DFT results

compound; space group; functional; remark; formation energy [eV atom⁻¹]; measured
TiRhPt; Imm2, No. 44; PET-OMAD-S (machine-learned potential); -; -0.72; -
Cd2SeTe; R3m; PET-OMat-S (machine-learned potential); -; -0.53; -
NaAgSe; F-43m, No. 216; HSE06; -; -0.70; -
Ti3VC2Sn2; P3m1, No. 156; HSE06; doubtful: it includes the strain energy of another functional's geometry; -0.73; -
Sn4N; Cmmm, No. 65; MACE-MPA-0 (machine-learned potential); -; 0.35; -
Pd3AuZn4; P4/mmm; PET-MAD-S 1.6 (machine-learned potential); -; -0.51; -
HfZrGe2As2; P4mm, No. 99; HSE06; -; -0.79; -
Sc3Si5; P-62m, No. 189; LAK; -; -0.52; Sc3Si5 (AlB2 type, P6/mmm): formation enthalpy = -569 kJ/mol (298 K)
Rb4SnP2; R-3m, No. 166; optB88-vdW; -; -0.28; -
SiN3Cl; P21/m, No. 11; PBEsol; -; 0.17; -
Sn2Cd2SSe3; R3m; LDA; doubtful: it includes the strain energy of another functional's geometry; -0.46; -
BeZn3Te4; P3m1, No. 156; PET-OMAD-S+D3(BJ) (machine-learned potential); -; -0.28; -
BaLaAg2Sn2; P-3m1; PBEsol; -; -0.61; -
Ta2VCo2Ru; C2/m, No. 12; r2SCAN; -; -0.22; -
α-Ga4GeO8; -; MACE-MPA-0 (machine-learned potential); -; -1.97; -
NbMoRuPt; Pmmm, No. 47; OFR2; -; -0.33; -
TiZrAg; I4mm, No. 107; optPBE-vdW; -; -0.07; -
CuAgGa2Se2Te2; P1, No. 1; LDA; doubtful: it includes the strain energy of another functional's geometry; -0.29; -
TaS2F; Imma, No. 74; PBEsol; -; -1.31; -
KPbIrH6; P3m1, No. 156; LDA; -; -0.34; -
Ba3PdO4; I4/mmm, No. 139; r2SCAN+rVV10; -; -2.33; -
CaThIBr5; P1, No. 1; rVV10; -; -2.06; -
Al3B2N4Sb; R3m, No. 160; N12; -; -0.59; -
L12 TaRh3; -; BLYP; -; -0.59; -
Tl6MoO12; R-3, No. 148; HSE06; doubtful: it includes the strain energy of another functional's geometry; -0.88; -
Pt2CuAl; Pmmm; SCAN; -; -0.86; -
Li2AgBiS4; I-42m; HSE06; doubtful: it includes the strain energy of another functional's geometry; -0.55; -
Li2InAlSe4; I-4; r2SCAN+D3(BJ); -; -1.16; -
MgGe5; P-62m; HSE06; -; 0.32; -
K3YNb2O8; P-3m1, No. 164; r2SCAN+D3(BJ)-ATM; -; -2.86; -
RbCo2P2; I4/mmm, No. 139; r2SCAN; -; -0.59; -
chalcopyrite ZnSiP2; I-42d, No. 122; vdW-DF; -; -0.30; formation enthalpy = -123.9 kJ/mol